We ran r²SCAN+rVV10 on MgHg2CdSe4 (magnesium mercury cadmium selenide) in I-42m and found that its effective hole mass parallel to the ab plane is 0.74 m_e and its hole mass parallel to the c-axis is 0.83 m_e.
When Nb3Mn3Ge2Si in P-62m is calculated with DFT (r2SCAN), the atomic volume is 15.1 Å^3/atom.
When the Mössbauer signal from 121Sb nuclei in Tm5Sb3 (thulium antimonide) in Pnma is calculated with r²SCAN+rVV10, the mean IS (vs. InSb) is 1.87 mm/s.
When the Ca-Mg-Ag compound CaMg3Ag in Cmmm is calculated with DFT (r2SCAN), the shear modulus G is 21.9 GPa, the tensile modulus is 55.5 GPa, the Poisson's ratio (μ) is 0.27, the density is 2.99 g/cm3, the modulus of hydrostatic compression is 39.6 GPa and the Ranganathan–Ostoja-Starzewski anisotropy index is 1.4.
We ran DFT (r2SCAN) on Fr2SCl6 in Fm-3m and found that its r2SCAN gap without SOC is 2.48 eV.
When Sr2HfPd3Sb4 in P-4m2 is calculated with DFT (r2SCAN), the perceptual lightness L* is 68, the CIELAB a* (+ red, − green) is 3, the b* coordinate in CIELAB colour space is -1 and the chroma (C*ab) is 3.
When AgAs2O6 in C2/c is calculated with hybrid DFT (HSE06), the theoretical smallest direct gap is 1.96 eV.
We ran hybrid DFT (HSE06) on AgAlTeS in I2_12_12_1 and found that its theoretical smallest direct gap is 2.13 eV, its theoretical electronic band gap Eg with SOC included is 1.89 eV and its theoretical SOC-corrected minimum direct gap is 2.02 eV.